DFT results

We ran r2SCAN on ErPtBi (F-43m) (+1% biaxial strain in the (001) plane) and found that its volume is 25.1 Å³/atom.